Computed values

At the r²SCAN on HSE06 geometries level, the F_O-Si_Hf complex in polar orthorhombic hafnium(IV) oxide [Pca21] (charge 0, spin 1/2, on the O site with 3 Hf at a mean 2.10 Å, about C1 symmetry, nucleus: Hf with 7 O at 2.02 to 2.26 Å, 3.39 Å from the atom with the most spin) (remark: this charge is never the stable one; the electron may be partly the host's own; the isotropic part lacks core polarization) shows an isotropic ¹⁷⁷Hf hyperfine coupling a of 15.2 MHz and an axial ¹⁷⁷Hf hyperfine coupling b (A∥ = a + 2b) of 0.92 MHz.